Q: What does PBEsol give for Li2TlGaS4 (lithium thallium gallium sulfide) [I-4, tetragonal] (in the Li2TlGaSe4 lattice)?
A: The theoretical band gap is 1.55 eV.

Q: What does HSE06 give for ZnAlSiN3 [P2_1, monoclinic]?
A: The theoretical band gap is 4.89 eV.